According to optB88-vdW//rev-vdW-DF2, CH₃OH* → CH₂OH* + H* on Rh(211) at an hfac precoverage of 1.7 nm⁻² (1.78 nm² cell, hfac: hexafluoroacetylacetonate) (remark: not checked against measurements; the layer has a lower arrangement that the search missed; the search may have missed a lower arrangement of the layer) has a reaction energy at infinite separation of the adsorbed species of 0.01 eV.

At the PBEsol ΔSCF on r2SCAN+rVV10 geometries level, a C atom (in C2H6Ga; bonded to 3 H and C) of the adsorbed product of the step O-GaEt2* → O-GaHEt* + CH2=CH2 (earlier: GaEt3 binds at O-H and loses Et as C2H6) on silanol-terminated SiO₂ (α-cristobalite, (101) face) with 4.9 single ≡Si–OH sites per nm² (adsorbed at an areal density of 0.61/nm²) (remark: its lab check passed, but had no case like this; the product may have lower forms) shows a C 1s core-level binding energy (CLBE, from the surface's pre-adsorption vacuum level, aligned to one measured peak) of 289.90 eV.

At the RPBE on r2SCAN geometries level, Li diffusion by exchange with a vacancy in niobium nitride (NbN) (No. 187) (occupying the Nb lattice site, associated with a missing Nb atom) (remark: not checked against measurements) shows a solute–vacancy binding energy (positive = attractive) of 0.55 eV.

According to HSE06, Pd at an interstitial site (Pdᵢ) in arsenic triselenide (As₂Se₃) (No. 12) has a nearest-neighbor Pd-As distance (charge state +2) of 2.42 Å and a nearest-neighbor Pd-As distance (charge state 0) of 2.41 Å.

At the r2SCAN+rVV10//rev-vdW-DF2 level, SiH₂(CH₃)₂* dissociation into SiH₂CH₃* and CH₃* on W(110) (remark: not checked against measurements) shows a reaction energy at infinite separation of the adsorbed species of -0.76 eV.

At the harmonic transition-state theory on rev-vdW-DF2 level, the reaction SiH3N(CH3)2* → N(CH3)2* + SiH3* on Ni-terminated δ-Ni2Si(100) (axes b < a < c) precovered with 3.8 N(CH3)2 per nm² (simulation cell of 1.05 nm² in the surface plane) (remark: this method missed its lab check on clean surfaces' barriers; the barrier may be too high, as the path starts above the reactants' lowest state; the layer rearranges into a higher form than its reference, and a lower one may exist; may be too fast, as any rise to the separated fragments isn't counted) shows a decadic logarithm of the reactive sticking coefficient at 300 °C in the absence of blocking by the layer of -13.2.

According to LAK + Landauer transport, Σ3 (111)[11̄0] symmetric tilt grain boundary of CsCl-structured RuAl with substitutional Sn on Ru sites (areal solute density 3.24 atoms/nm²) (remark: the same calculation in r2SCAN missed its lab check on pure metals' clean boundaries; the solute hardly binds there; the solute's site lies off the boundary plane; may not be converged) has a ΔγGB (specific resistance change from the clean GB) of 0.37 fΩ m², an areal resistance of 1.90 fΩ m², a mean electron reflectivity of 72.5 % and a specific Landauer conductance (per unit area) of 0.3818 ×10¹⁵ S/m².

According to DD-PBE0 on HSE06 geometries, the Y-La pair (YHf–LaHf) in monoclinic hafnium oxide (No. 14) (charge -1, spin 1/2, about C1 symmetry, nucleus: Hf with 7 O at 2.04 to 2.22 Å, 3.0 Å from the atom with the most spin) (remark: this charge is never the stable one) has an atomic spin population (Voronoi partitioning) of -0.005 electrons.